At the PET-OMAD-S (machine-learned potential) level, Y2HfGa2 in P4/mbm shows a formation enthalpy of -0.5 eV/atom.
At the PBEsol level, Sc2Ni2BiSb in R3m shows a formation enthalpy of -0.8 eV/atom.